Simulation summary

Compound  Symmetry  Case  Functional  Remark  Result
hexagonal ordered MoAs0.5P0.5  P-6m2  constrained to the Ta2AsP lattice  PBEsol  -  (ρλ)_ab 13.54 10⁻¹⁶ Ω m²; ρ_0λ along c 9.325 10⁻¹⁶ Ω m²
orthorhombic Sc2InAlN4  Pmmm  under biaxial strain of -1.5% in the (001) plane  PBEsol  -  CBM effective mass 0.26 m0
trigonal ordered Ga0.75Al0.25P  P3m1  constrained to the Ga3AlAs4 lattice  r2SCAN  -  minimum optical phonon frequency ω_min at the Γ point (imaginary modes negative) 74.89 1/cm
rhombohedral InGaPSb  R3m  under biaxial strain of -0.5% in the (0001) plane  B3LYP  -  computed bandgap 0.00 eV
rhombohedral PbSnSSe  R3m  -  PBE  -  minimum optical phonon frequency ω_min at the Γ point (imaginary modes negative) 29.64 1/cm
tetragonal Ag2ZnGeS4  I-4  under biaxial strain of -1.5% in the (001) plane  LDA  -  V/N 20.0 Å3/atom
trigonal AuCu5I6  P3m1  -  PBEsol  -  formation enthalpy -0.23 eV atom⁻¹
TiSe2  -  sheet  PBEsol  without LO-TO splitting  top zone-centre optical mode 309 1/cm